DFT results

Within PBEsol with spin–orbit coupling, HfZr2N3 (P-3m1) is found to have a critical temperature for superconductivity with Coulomb parameter μ* = 0.10 of 10 K and a critical temperature for superconductivity with Coulomb parameter μ* = 0.16 of 5.2 K. LuCuS<sub>2</sub> (P3m1) was studied in DFT (r2SCAN) (remark: signs depend on the cell's orientation), where its piezoelectric coefficient d<sub>15</sub> equals -6.7 pC/N, its piezoelectric coefficient d<sub>22</sub> equals 2.4 pC/N, its piezoelectric coefficient d<sub>31</sub> equals -0.4 pC/N and its piezoelectric coefficient d<sub>33</sub> equals -0.4 pC/N. Within PBEsol with spin–orbit coupling, SrPt<sub>2</sub> (Fd-3m) is found to have a root-mean-square Fermi velocity of 0.40 ×10⁶ m/s, a ħω_ln of 11 meV, a coupling-weighted RMS phonon energy of 12 meV, a product λ⟨ω²⟩ of electron-phonon coupling strength and mean-square phonon energy of 68 meV², a phonon energy at 50% of the integrated e-ph coupling strength λ of 12 meV and a ħω_max of 24 meV. ordered inverse spinel magnesium gallate (P4<sub>1</sub>22) was studied in DFT (r2SCAN), where its effective longitudinal optical phonon frequency equals 83 meV. BaSrZrS<sub>4</sub> (I4mm) was studied in r2SCAN+rVV10 and r2SCAN, where its mean optical dielectric constant equals 6.47. CuBO<sub>2</sub> (I-42d) was studied in DFT (r2SCAN) (remark: without LO-TO splitting), where its highest optical phonon frequency at Γ equals 940 cm^-1. Within r2SCAN+rVV10, Mn<sub>2</sub>TiTe<sub>6</sub> (C2/m) (remark: without LO-TO splitting) is found to have a highest optical phonon frequency at Γ of 246 cm^-1. Holes in the valence band of ZnGa<sub>2</sub>TeSe<sub>3</sub> (P1) was studied in HSE06 with spin–orbit coupling, where its Seebeck coefficient S at T = 300 K and doping concentration 1e+18 cm⁻³ equals 425 μV/K, its Seebeck coefficient S at T = 300 K and doping concentration 1e+19 cm⁻³ equals 238 μV/K, its Seebeck coefficient S at T = 300 K and doping concentration 1e+20 cm⁻³ equals 100 μV/K and its Seebeck coefficient S at T = 300 K and doping concentration 1e+21 cm⁻³ equals 48 μV/K. Within r2SCAN and r2SCAN+rVV10, BaSrMgSb<sub>2</sub> (Cmc2<sub>1</sub>) is found to have a highest linear electro-optical (Pockels) coefficient of 1.86 pm/V, a max. electro-optic FOM (n³r) of 45.9 pm/V and a highest n³r normalized by the relative permittivity in the field direction of 2.90 pm/V. Within DFT (r2SCAN), α-AlF3 (R-3c) is found to have a temperature derivative of the valence band maximum energy at 300 K without thermal expansion of 0.62 meV/K, a zero-point renormalization of the valence band maximum at fixed lattice parameters of 656 meV and a fixed-lattice ΔE<sub>VBM</sub>(300 K) of 748 meV. Mg<sub>2</sub>VF<sub>6</sub> (P4<sub>2</sub>/mnm) (calculated at 300 K) was studied in r2SCAN+U, where its κ<sub>L</sub> equals 14 W m-1 K-1, its lattice thermal conductivity κ<sub>pure</sub> of isotopically pure material equals 15 W m-1 K-1, its lattice thermal conductivity at a grain size of 100 nm equals 10 W m-1 K-1, its phononic thermal diffusivity equals 4.8 mm²/s, its volumetric heat capacity at constant volume equals 2.97 MJ/(m³ K) and its heat-capacity-weighted anharmonic linewidth-to-frequency ratio in percent equals 1.2. Within r2SCAN+rVV10, MgGaAlSe<sub>4</sub> (I-4) (calculated at 300 K) is found to have a κ<sub>L</sub> along a of 6.7 W m-1 K-1, a b-direction phonon thermal conductivity k<sub>ph</sub> of 6.7 W m-1 K-1 and a lattice thermal conductivity along the c axis of 9.3 W m-1 K-1. Nb3S4 (P63/m) was studied in DFT (r2SCAN), where its relative volume increase due to zero-point motion equals 0.45 % of volume, its average atomic volume at 300 K equals 19.67 Å³/atom, its mass density at 300 K equals 4.91 g/cm3, its static bulk modulus equals 90 GPa, its inverse compressibility at 0 K equals 88 GPa and its inverse compressibility at 300 K equals 86 GPa. Within DFT (r2SCAN), Ti4SiN2 (Cmcm) is found to have an intrinsic resistivity at 300 K of 48.0 μΩ·cm. Y<sub>2</sub>V<sub>2</sub>O<sub>7</sub> (Fd-3m) was studied in PBEsol+U, where its wavenumber ν̃ of the most intense IR line equals 160 cm^-1, its absolute infrared intensity of the most intense band equals 7763 km/mol, its total infrared intensity equals 19223 km/mol and its wavenumber of the highest-lying longitudinal polar phonon equals 684 cm^-1. Conduction-band electrons in La<sub>2</sub>GeMoO<sub>8</sub> (I-4) was studied in r2SCAN with spin–orbit coupling, where its max. power factor/τ (T = 300 K) equals 8.7 ×10¹⁰ W/(m K² s), its max. power factor/τ (T = 600 K) equals 12 ×10¹⁰ W/(m K² s) and its max. power factor/τ (T = 900 K) equals 13 ×10¹⁰ W/(m K² s).